Q: What does r²SCAN give for HfNbMnFe (space group F-43m)?
A: The absolute local spin moment on Mn including SOC is 0.23 μ_B and the absolute local spin moment on Fe including SOC is 0.89 μ_B.

Task: estimate the r²SCAN result for Sc5Pt4Cu (space group P4/mmm).
Answer: shear modulus 46.1 GPa, tensile modulus 124 GPa, Poisson's ratio (μ) 0.35, mass density 10.1 g/cc, K 137 GPa and AU 0.22

Q: What does r²SCAN with spin–orbit coupling give for tetragonal AgAuGa₂S₄ (space group I-4)?
A: The hole-band spin splitting is 25 meV, the valence-band linear Rashba/Dresselhaus spin-splitting coefficient is 0.28 eV Å, the conduction-band spin splitting Δc is 0.00 meV and the CB spin-splitting coefficient α is 0.21 eV Å.

Task: estimate the r²SCAN result for LaPt2CuGa2 (space group Cmmm).
Answer: L* 78, a* 0.00, yellowness (b*) 9 and chroma C* 9